Calculated properties

β-Ga2O3, Vac_O-C_O associate, O sites: CN = 4 to Ga, d_avg = 2.01 Å, and CN = 3 to Ga, d_avg = 1.87 Å, M = 1 μB (q = -1), 0 μB (q = -2), metastable at q = -1 | r2SCAN (remark: one charge is never the lowest (negative U)) | ΔQ (-1/-2) 2.34 amu^½ Å | largest single-atom relaxation between charge states -1 and -2 0.13 Å
interstitial oxygen near the 4H-SiC(11-20)/SiO2 interface, 1.4 Å into the 4H-SiC from interface 1, bonded to 2 Si at charge +2, bonded to 3 Si at charge -2 | HSE06 (remark: one site in one model; includes a wider rearrangement of the stack; its rebonding leaves an atom further out short of a bond; the defect moves or rebonds away from this site; this method missed its lab check; includes rebonding) | ΔQ (+1/0) 9.8 amu^½ Å
GaN, Li_Ga-B_Ga associate, overall spin moment 1 μB when the defect charge is +1, 0 μB when it is 0, metastable arrangement when it is +1 | r2SCAN (remark: the same atoms are lower as another defect; the spin is unsure; one charge would lose its carrier to a band) | ΔQ (+1/0) 0.79 amu^½ Å | largest single-atom relaxation between charge states +1 and 0 0.09 Å
4H-SiC, Si_C-Mg_Si associate, on the quasi-cubic site of C and the quasi-cubic site of Si, net spin 1 μB at charge -1 and 0 μB at charge -2 | HISS (remark: the pair isn't bound at some charges) | ΔQ (-1/-2) 0.82 amu^½ Å | largest single-atom relaxation between charge states -1 and -2 0.06 Å
Ge on Si's site near the interface of HfO2/SiO2 on Si(001), 0.7 Å into the amorphous SiO2 from interface 2, the first interface of SiO2 with HfO2, at a site bonded to 4 O | HSE06 (remark: one site in one model; one charge is only metastable; includes a wider rearrangement of the stack; not converged with the cell's size; this method missed its lab check; includes rebonding) | ΔQ (-1/-2) 14.9 amu^½ Å
monoclinic HfO2, Si_Hf-Nb_Hf associate, overall spin moment 2 μB when the defect charge is -1, 1 μB when it is -2, metastable arrangement when it is -1 | DD-r²SCAN (remark: may be a broken-symmetry spin state) | ΔQ (-1/-2) 1.47 amu^½ Å | largest single-atom relaxation between charge states -1 and -2 0.13 Å
BN (F-43m), interstitial B, net spin 1 μB at charge +2 and 0 μB at charge +1 | DD-r²SCAN (remark: one charge is never the lowest (negative U)) | ΔQ (+2/+1) 3.97 amu^½ Å | largest single-atom relaxation between charge states +2 and +1 0.88 Å
Ge, Vac_Ge-In_Ge associate, M_tot = 1 μ_B at q = -2, M_tot = 0 μ_B at q = -3 | DD-r²SCAN (remark: it has rearranged away from the named sites; depends on the cell's size) | ΔQ (-2/-3) 0.72 amu^½ Å | largest single-atom relaxation between charge states -2 and -3 0.02 Å
GaAs, Vac_Ga-O_As associate, M_tot = 2 μ_B at q = 0, M_tot = 1 μ_B at q = -1 | HISS | ΔQ (0/-1) 4.79 amu^½ Å | largest single-atom relaxation between charge states 0 and -1 0.32 Å
monoclinic ZrO2, Ir_Zr, M_tot = 1 μ_B at q = 0, M_tot = 0 μ_B at q = -1 | HSE06 | ΔQ (0/-1) 1.51 amu^½ Å | largest single-atom relaxation between charge states 0 and -1 0.10 Å
quartz (SiO2) (P3_221), Vac_O-C_Si associate, overall spin moment 1 μB when the defect charge is +1, 0 μB when it is 0, metastable arrangement when it is +1 | HISS (remark: one charge is never the lowest (negative U)) | ΔQ (+1/0) 11.34 amu^½ Å | largest single-atom relaxation between charge states +1 and 0 0.98 Å
ZnO, Vac_Zn-N_O associate, overall spin moment 1 μB when the defect charge is 0, 2 μB when it is -1, metastable arrangement when it is 0 | DD-r²SCAN (remark: one charge is never the lowest (negative U); may be a broken-symmetry spin state) | ΔQ (0/-1) 2.69 amu^½ Å | largest single-atom relaxation between charge states 0 and -1 0.17 Å
hexagonal La2O3, N_O, M_tot = 1 μ_B at q = +2, M_tot = 0 μ_B at q = +1 | DD-r²SCAN (remark: one charge is never the lowest (negative U)) | ΔQ (+2/+1) 3.64 amu^½ Å | largest single-atom relaxation between charge states +2 and +1 0.31 Å
C (Fd-3m), S on C's site, net spin 1 μB at charge +1 and 0 μB at charge 0 | DD-r²SCAN | ΔQ (+1/0) 1.78 amu^½ Å | largest single-atom relaxation between charge states +1 and 0 0.18 Å
interstitial H near SiO2 on polar Al0.25Ga0.75N faces, 1.0 Å into the a-SiO2 layer from interface 1 with the (0001) metal face of Al0.25Ga0.75N, bonds to 1 O when charged +1, to 1 Ga when charged -1 | HSE06 (remark: one site in one model; a metastable level; the H stays a proton, with its electrons on the stack's own atoms; this method missed its lab check; includes rebonding) | ΔQ (0/-1) 4.7 amu^½ Å
CaF2 (Fm-3m), F_i, M_tot = 0 μ_B at q = +1, M_tot = 1 μ_B at q = 0 | HSE06 (remark: the spin is unsure; may be a broken-symmetry spin state) | ΔQ (+1/0) 9.32 amu^½ Å | largest single-atom relaxation between charge states +1 and 0 1.62 Å
zinc-blende GaP (F-43m), As on Ga's site, net spin 0 μB at charge +2 and 1 μB at charge +1 | HISS (remark: the same atoms are lower as another defect) | ΔQ (+2/+1) 1.48 amu^½ Å | largest single-atom relaxation between charge states +2 and +1 0.10 Å
ZrSiO4 (I4_1/amd), Al_Si, M_tot = 1 μ_B at q = 0, M_tot = 0 μ_B at q = -1 | r2SCAN (remark: the same atoms are lower as another defect) | ΔQ (0/-1) 0.70 amu^½ Å | largest single-atom relaxation between charge states 0 and -1 0.03 Å
HfZrO4 (Pc), Ta on Hf's site, net spin 0 μB at charge -3 and 1 μB at charge -4 | r2SCAN (remark: one charge would lose its carrier to a band) | ΔQ (-3/-4) 7.04 amu^½ Å | largest single-atom relaxation between charge states -3 and -4 0.38 Å
rutile TiO2 (P42/mnm), Pt on Ti's site, net spin 1 μB at charge -1 and 0 μB at charge -2 | DD-r²SCAN (remark: the spin is unsure; depends on the cell's size) | ΔQ (-1/-2) 0.77 amu^½ Å | largest single-atom relaxation between charge states -1 and -2 0.03 Å
theta-Al2O3 (C2/m), Hf on Al's site, on the Al site with 6 O neighbours at a mean 1.93 Å, net spin 0 μB at charge +1 and 1 μB at charge 0 | HISS | ΔQ (+1/0) 2.62 amu^½ Å | largest single-atom relaxation between charge states +1 and 0 0.18 Å
In_P near the Al2O3/In-terminated InP(001) interface, 7.8 Å into the InP from interface 2, the lower cation-terminated (001) face of InP against Al2O3, at a site bonded to 4 In | HSE06 (remark: one site in one model; includes a wider rearrangement of the stack; its depth differs with its charge; this method missed its lab check; includes rebonding) | ΔQ (+4/+2) 17.7 amu^½ Å
zinc-blende Si0.5Ge0.5, Vac_Si-Sb_Si associate, ordered compound, not a random alloy, M_tot(q = -1) = 2 μB, M_tot(q = -2) = 1 μB | r2SCAN (remark: the same atoms are lower as another defect; the spin is unsure; it has rearranged away from the named sites) | ΔQ (-1/-2) 13.55 amu^½ Å | largest single-atom relaxation between charge states -1 and -2 1.41 Å
wurtzite AlN (P63mc), K on Al's site, net spin 1 μB at charge +1 and 0 μB at charge 0 | HISS (remark: the spin is unsure; may be a broken-symmetry spin state) | ΔQ (+1/0) 1.88 amu^½ Å | largest single-atom relaxation between charge states +1 and 0 0.19 Å
cubic Sc2O3, N_O, overall spin moment 1 μB when the defect charge is +4, 2 μB when it is +3, metastable arrangement when it is +3 | HSE06 (remark: it has rearranged away from the named sites; one charge is never the lowest (negative U)) | ΔQ (+4/+3) 2.26 amu^½ Å | largest single-atom relaxation between charge states +4 and +3 0.17 Å
Zn on Al's site near the interface of amorphous Al2O3 on amorphous InGaZnO4, 0.9 Å into the amorphous Al2O3 from interface 1, at a site bonded to 4 O | HSE06 (remark: one site in one model; includes a wider rearrangement of the stack; involves a charge at which the stack's own anions bond to each other; not converged with the cell's size; this method missed its lab check; includes rebonding) | ΔQ (+1/-1) 18.2 amu^½ Å
MgO, Vac_Mg, M_tot = 1 μ_B at q = -1, M_tot = 0 μ_B at q = -2 | HSE06 | ΔQ (-1/-2) 1.47 amu^½ Å | largest single-atom relaxation between charge states -1 and -2 0.14 Å
beta-Si3N4 (P63/m), Al on Si's site next to Si on N's site, on the N site with 3 Si neighbours at a mean 1.74 Å, net spin 1 μB at charge -1 and 0 μB at charge -2 | r2SCAN (remark: one charge is never the lowest (negative U); the pair isn't bound at some charges) | ΔQ (-1/-2) 2.41 amu^½ Å | largest single-atom relaxation between charge states -1 and -2 0.32 Å
rhombohedral perovskite LaAlO3, vanadium on the Al site, M_tot = 0 μ_B at q = +2, M_tot = 1 μ_B at q = +1 | HSE06 | ΔQ (+2/+1) 1.61 amu^½ Å | largest single-atom relaxation between charge states +2 and +1 0.09 Å
near-interface H interstitial at HfO2 on GaN(0001), a-HfO2/GaN(000-1) (N face) interface 2, 4.6 Å into the a-HfO2, 1 O bonded at q = +1, 3 Hf bonded at q = -1 | HSE06 (remark: one site in one model; a metastable level; the H stays a proton, with its electrons on the stack's own atoms; not converged with the cell's size; this method missed its lab check; includes rebonding) | ΔQ (0/-1) 15.6 amu^½ Å
InP, In_P, M_tot = 0 μ_B at q = +4, M_tot = 1 μ_B at q = +3 | HSE06 (remark: one charge is never the lowest (negative U)) | ΔQ (+4/+3) 7.19 amu^½ Å | largest single-atom relaxation between charge states +4 and +3 0.54 Å
diamond cubic Si (Fd-3m), Sn on Si's site next to Te on Si's site, net spin 1 μB at charge +1 and 0 μB at charge 0 | HISS (remark: depends on the cell's size) | ΔQ (+1/0) 0.31 amu^½ Å | largest single-atom relaxation between charge states +1 and 0 0.02 Å